When the S–Mg complex (S_O–Mg_Hf) in monoclinic HfO2 (#14) (charge +1, spin 1/2, on the O site with 3 Hf at a mean 2.08 Å, about C1 symmetry, nucleus: Hf with 7 O at 2.02 to 2.25 Å and 1 S at 3.15 Å, 3.15 Å from the atom with the most spin) is calculated with DFT-HSE06 (remark: this charge is never the stable one; the isotropic part lacks core polarization), the isotropic ¹⁷⁷Hf hyperfine coupling a is 12.4 MHz and the axial ¹⁷⁷Hf hyperfine coupling b (A∥ = a + 2b) is 1.30 MHz.